crystal & space group & case & functional & remark & result \\
\hline
Si–H bond scission by F⁻(aq) in the silicon model cluster SiH(SiH$_{3}$)$_{2}$–H & - & 4 further explicit waters, etchant at 1 mol/L, associative path & DLPNO-CCSD(T)/CBS//B3LYP-D4 plus ωB97M-V/SMD solvation & this method missed its lab check; the change with temperature is unreliable & log₁₀(k$_{TST}$/s⁻¹) per bond (80 °C, [etchant] = 1 M) -6.8 \\
non-crystalline In–Ga–Zn oxide with [In]:[Ga]:[Zn] = 1:3:6 & - & O atom (bonded to 2 Ga and 2 Zn; 3.11 Å from the defect) at an O vacancy (charge 0; the missing O was bonded to 1 In and 2 Zn; nearest metals Zn at 1.6 Å, Zn at 1.7 Å, In at 1.9 Å, Zn at 3.0 Å and Zn at 3.0 Å) & r2SCAN & such values missed their lab check; a learned potential made the glass & oxygen-17 quadrupolar coupling C_Q -2.27 MHz; η$_{Q}$ 0.77 \\
RuAl & Pm-3m & randomly placed interstitial N atoms, 2.8 per 100 lattice sites & PBEsol & - & typical nearest-neighbor distance d(N–N) 5.44 Å; typical nearest-neighbor distance from N to Al 1.83 Å; typical nearest-neighbor distance from N to Ru 2.09 Å; typical nearest-neighbor distance d(Al–Al) 2.95 Å; typical nearest-neighbor distance from Al to Ru 2.56 Å; typical nearest-neighbor distance d(Ru–Ru) 2.94 Å \\
B-Ta2O5 & C2/c & La on Ta's site & r2SCAN & - & QTAIM charge of the La atom with the defect in the +4 charge state 2.27 e; QTAIM charge of the La atom with the defect in the +2 charge state 2.24 e; QTAIM charge of the La atom with the defect in the 0 charge state 2.23 e; QTAIM charge of the La atom with the defect in the -2 charge state 2.20 e \\
bare NiSi(010), in the setting Pnma, whose b is the shortest axis & - & surface Ni atom (bonded to 4 Si, and to C of the adsorbate; 0.1 Å above the adsorbate-free surface's top heavy atom) beside reacted hexafluorobutadiene (split into C4F5 (on Ni and Si) and F (on Si)), coverage 0.89 per nm² & PBEsol ΔSCF on r2SCAN+rVV10 geometries & its lab check passed, but had no case like this; the thin slab distorts; the surface is metastable, as it has a lower form; its calibration, in a metal, may not carry over; other products may be lower & E$_{B}$(Ni 2p3/2) (E$_{F}$ = 0, calibrated to one experimental line) 853.21 eV \\
cobalt disilicide & Fm$\bar{3}$m & freestanding 1.88-nm-thick (110)-oriented thin film, 10 atomic layers, 300 K, current along [001] & r2SCAN & not checked against measurements & width-normalized ballistic conductance 12.2 G₀/nm; specific ballistic conductance G$_{b}$/A 0.503 ×10¹⁵ S/m²; ballistic conductance per unit area relative to bulk 0.634; relative conductivity σ/σ$_{bulk}$ (constant-τ approximation, same τ for both) 0.385 \\
zinc-blende SiGe & F$\bar{4}$3m & N on the Si site, an ordered alloy, charge 0, Td symmetry, atom: the defect's N, with 4 Ge as neighbours & PBEsol at r2SCAN's lattice & the cell may be too small; may depend on the cell's size and k-points & Einstein frequency along the stiffest axis (all other atoms fixed) 361 cm⁻¹ \\
InGaZnO$_{4}$ in the amorphous phase & - & In atom (bonded to 6 O; 3.57 Å from the defect) at interstitial H (charge -1; as H on metal; nearest metals Zn at 1.6 Å, Zn at 1.7 Å, Zn at 3.0 Å, Ga at 3.1 Å and Zn at 3.2 Å) & r2SCAN & not checked against measurements; a learned potential made the glass; usually not the lowest form at this charge; without the cell's charged background, about 0.2 eV higher per unit of positive charge; with the core hole its sign may differ & In 1s binding energy shift in the initial-state approximation, relative to the In mean in the pristine film -0.55 eV; initial-state In 1s core-level binding energy shift relative to the same atom in the defect-free structure 0.04 eV \\
h-boron nitride & P6$_{3}$/mmc & In on the B site & DD-RSH-CAM & - & E(1+/0) - E$_{VBM}$ 1.23 eV; E$_{CBM}$ - E(1+/0) 5.50 eV; E(0/2-) - E$_{VBM}$ 4.94 eV; E$_{CBM}$ - E(0/2-) 1.79 eV \\
InAl$_{7}$N$_{8}$ & Cm & Be on the In site, an ordered alloy, with the pure elements as reservoirs & r2SCAN with HSE06 band edges & not checked against measurements & energy of defect formation with the Fermi level at the gap centre -1.56 eV; stable charge state q at midgap E$_{F}$ -1 e \\
Zr substituting for Ni at the Σ9 (221)[1$\bar{1}$0] symmetric tilt grain boundary in CsCl-type NiAl & - & one solute atom per 0.74 nm² & RPBE & not checked against measurements; a lower, rearranged form isn't counted & lowest segregation energy, referenced to a substitutional site in bulk NiAl (negative values favour segregation) -1.40 eV \\
amorphous In-Ga-Zn oxide (In:Ga:Zn = 3:1:2) & - & O atom (neighbours Zn at 1.98 Å (which has 4 O), Zn at 1.99 Å (4 O), In at 2.12 Å (5 O), In at 2.20 Å (4 O); 2.84 Å from the defect) at an O vacancy (charge +1; the missing O was bonded to 4 In; nearest metals In at 1.9 Å, In at 2.2 Å, In at 2.3 Å, In at 2.4 Å and Ga at 3.4 Å) & LAK on r2SCAN geometries & a learned potential made the glass; it may ionize in a larger cell & local s spin magnetization inside the PAW sphere 0.010 electrons; on-site p spin magnetisation within the PAW radius 0.088 electrons \\
gas-phase DEA channel TaF(OH) + e⁻ → TaF + OH⁻ & - & - & CCSD(T)//ωB97X-D3(BJ) & not checked against measurements; a ground state's spin is unsure; spin-contaminated & E$_{th}$ (thermochemical, 0 K) 3.61 eV \\
hydroxylated monoclinic HfO2(-111), with 2.3 terminal OH and 2.3 bridging OH per nm² & - & reaction O-H* + (O)2Hf(NMe2)2* → (O)3Hf(NMe2)* + HNMe2 (later ligand exchange; following O-H* + Hf(NMe2)4 → O-Hf(NMe2)3* + HNMe2 and then O-H* + O-Hf(NMe2)3* → (O)2Hf(NMe2)2* + HNMe2; the grafted Hf is bonded to four O of the surface), 1.31 nm² cell & rev-vdW-DF2//r2SCAN+rVV10 & not checked against measurements; the initial surface has a lower form & reaction energy to the separated products at the best site found 0.74 eV \\
diamond (carbon) & - & complex formed by interstitial H and interstitial H, charge 0, C3v symmetry & PBEsol at r2SCAN's lattice & - & 2nd shortest d(H–C) at the defect 1.035 Å; length of the shortest H–C bond at the defect center 1.032 Å \\
non-crystalline In–Ga–Zn oxide with [In]:[Ga]:[Zn] = 2:1:2 & - & In atom (neighbours O at 2.15, 2.15, 2.15, 2.16 and 2.17 Å; nearest metal Zn at 2.94 Å; 4.52 Å from the defect) at an O vacancy holding one H (charge 0; as H on metal; the missing O was bonded to 2 In and 1 Zn; nearest metals Zn at 1.8 Å, In at 2.1 Å, In at 2.4 Å, Zn at 2.9 Å and Ga at 3.6 Å) & r2SCAN & not checked against measurements; a learned potential made the glass; this method's Ga and In couplings were 30 to 70% too small in two measured radicals; the isotropic part lacks core polarization; this form is never the stable one in HSE06 & isotropic hyperfine parameter a for In-115 45.1 MHz; principal value of A(¹¹⁵In) with the smallest magnitude 44.3 MHz; principal value of A(¹¹⁵In) with the second-largest magnitude 45.0 MHz; ¹¹⁵In HFCC (largest-magnitude principal component) 46.1 MHz \\